Calculated properties

r2SCAN run on Ba₆MgPbO₂ [Fm-3m], (001) biaxial strain, ε∥ = +2%, ε⊥ = 0 finished: density of states within about 0.2 eV of the Fermi energy = 0.888 states/eV per atom, E_strain = 5.972 meV atom⁻¹, average in-plane stress (σxx + σyy)/2 (tensile > 0) = 1.313 GPa
PBEsol run on MnPt9Au2 [P4/mmm], -0.75% biaxial strain in the (100) plane finished: net magnetic moment μ = 0.37 Bohr magnetons per atom
CAM-B3LYP run on CdO [P6₃mc] finished: theoretical VBM–CBM gap = 3.83 eV; vs measured: CdO (Fm-3m): optical gap = 2.1 eV (mostly optical gaps, may exceed electronic gap)
LAK run on CaAuLi₃ [I4mm] (remark: doubtful: it includes the strain energy of another functional's geometry) finished: formation energy from the elements = -0.33 eV atom⁻¹
HSE06 run on GeSe2 [I-42d] finished: volume = 28.7 Å³ per atom
PBEsol+U run on rutile CuF₂ [P4₂/mnm] finished: theoretical VBM–CBM gap = 0.00 eV
PBEsol+SOC run on Lu2PN2 [I4/mmm] finished: density of states within about 0.2 eV of the Fermi energy = 0.386 states/eV per atom
HSE06 run on Mn4Rh4CuIr3Si4 [P-43m] finished: net magnetic moment μ = 1.18 Bohr magnetons per atom
r2SCAN run on Ga₂AlB₂P₅ [R3m] finished: volume = 16.8 Å³ per atom
HSE06 run on Hg2Zn5S5Se2 [R3m], +1.6% biaxial strain in the (0001) plane, other dimensions held finished: theoretical Eg^dir = 1.665 eV, E_strain = 4.848 meV atom⁻¹, average in-plane stress (σxx + σyy)/2 (tensile > 0) = 2.245 GPa
PET-MAD-S 1.6 (machine-learned potential) run on ReTiSe₄ [Cmmm] finished: volume = 21.7 Å³ per atom
BEEF-vdW run on Ti₂Co₃Ge [P6₃/mmc] (remark: doubtful: it includes the strain energy of another functional's geometry) finished: formation energy from the elements = -0.40 eV atom⁻¹